Simulation summary

[SevenNet-l3i5 (machine-learned potential)] cubic Co2SiO4 (Fd-3m, #227), -3% (001) biaxial strain: total energy per atom referenced to zero strain = 6.453 meV atom⁻¹, mean in-plane stress σ∥ (positive = tensile) = -5.966 GPa
[r²SCAN] cubic calcium magnesium germanide (CaMgGe) (F-43m, #216), -2% (111) biaxial strain: total energy per atom referenced to zero strain = 6.042 meV atom⁻¹, mean in-plane stress σ∥ (positive = tensile) = -1.816 GPa
[PBEsol+U] orthorhombic potassium lanthanum titanium oxide (KLaTi2O6) (Amm2, #38), +1% (001) biaxial strain: total energy per atom referenced to zero strain = 2.589 meV atom⁻¹, mean in-plane stress σ∥ (positive = tensile) = 3.656 GPa
[MACE-MPA-0 (machine-learned potential)] FeCo2NiB4 (Pm), -1.5% biaxial strain in the (100) plane: total energy per atom referenced to zero strain = 5.095 meV atom⁻¹, mean in-plane stress σ∥ (positive = tensile) = -7.100 GPa
[PET-MAD-S 1.6 (machine-learned potential)] monoclinic titanium platinum palladium silicide (Ti4PtPd3Si8) (Pm, #6), under +2.4% shear between [010] and [001]: total energy per atom referenced to zero strain = 1.392 meV atom⁻¹, shear stress τ = 1.258 GPa
[AM05] PbSiGe2 (P-4m2), +0.5% uniaxial strain along [110]: total energy per atom referenced to zero strain = 0.119 meV atom⁻¹, σ (uniaxial, tension positive) = 0.307 GPa
[EAM (force field)] tetragonal Fe2CoPd intermetallic (P4/mmm, #123), -2.4% axial strain in the [001] direction: total energy per atom referenced to zero strain = -0.009 meV atom⁻¹, σ (uniaxial, tension positive) = 0.131 GPa
[GGA-PBEsol] cubic Ag2O, -0.8% (001) biaxial strain: total energy per atom referenced to zero strain = -0.048 meV atom⁻¹, mean in-plane stress σ∥ (positive = tensile) = 0.009 GPa
[GGA-PBE] trigonal tantalum tungsten carbide (TaWC2) (P3m1, #156), -3.6% axial strain in the [1-100] direction (remark: doubtful): total energy per atom referenced to zero strain = 5.403 meV atom⁻¹
[rVV10] tetragonal SnSiTe (P4/nmm, #129), +1.6% (001) biaxial strain (remark: doubtful): total energy per atom referenced to zero strain = 3.694 meV atom⁻¹
[GGA-PBEsol] trigonal magnesium zinc oxide (MgZnO2) (P3m1, #156), +1.5% axial strain in the [11-20] direction: total energy per atom referenced to zero strain = 0.941 meV atom⁻¹, σ (uniaxial, tension positive) = 1.771 GPa
[PET-OMat-S (machine-learned potential)] rhombohedral aluminum gallium oxide (AlGaO3) (R-3, #148), -3% (0001) biaxial strain: total energy per atom referenced to zero strain = 26.30 meV atom⁻¹, mean in-plane stress σ∥ (positive = tensile) = -15.77 GPa
[GGA-PBEsol] rhombohedral cadmium titanium tin oxide (CdTi2SnO6) (R3, #146), under +3.6% shear between [0001] and [11-20]: total energy per atom referenced to zero strain = 1.593 meV atom⁻¹, shear stress τ = 1.127 GPa
[MACE-MPA-0 (machine-learned potential)] tetragonal Na3Ag3O2I2 (P-4m2, #115), +2% (001) biaxial strain: total energy per atom referenced to zero strain = 3.091 meV atom⁻¹, mean in-plane stress σ∥ (positive = tensile) = 1.182 GPa
[MACE-MPA-0 (machine-learned potential)] orthorhombic zirconium tungsten ruthenium silicide (Zr3WRu2Si3) (Amm2, #38), +1% (100) biaxial strain: total energy per atom referenced to zero strain = 2.498 meV atom⁻¹, mean in-plane stress σ∥ (positive = tensile) = 2.467 GPa
[GGA-PBE] Al2PAs (P-4m2), +2% uniaxial strain along [110]: total energy per atom referenced to zero strain = 2.209 meV atom⁻¹, σ (uniaxial, tension positive) = 1.645 GPa